First-principles data

At the the bands' velocities (r2SCAN, with PBEsol's spin-orbit correction) level, tetragonal Ru4TaSc3 in #139 shows a plasma energy ħω_p (r2SCAN) of 5.67 eV.

At the an optimally tuned hybrid with spin-orbit coupling level, wittichenite-type Cu3SbS3 shows a calculated bandgap of 2.1 eV. In the lab, Cu3SbS3 (phase not stated) shows a band gap of 1.83 eV (approximate value).